Computed values

compound	case	functional	remark	result
O-vacancy defect in amorphous Ga₂O₃	sample #2 (180 atoms), Fermi level at the CBM, relative to ½O₂	DD-PBE0	a learned potential made the glass; not checked against measurements	lowest defect formation energy over all sites, charge state +2 4.54 eV; lowest defect formation energy over all sites, charge state 0 2.86 eV
hydrogen interstitial defect in amorphous In-Ga-Zn oxide of metal composition In:Ga:Zn = 2:1:3	sample #3 (162 atoms), Fermi level at the CBM, relative to ½H₂	HSE06 (relaxed in HSE06)	a learned potential made the glass; not checked against measurements; includes a lasting rearrangement of the glass	energy of formation at the most favourable site as a hydroxyl group with two neighbouring trapped electrons (charge -1) 0.20 eV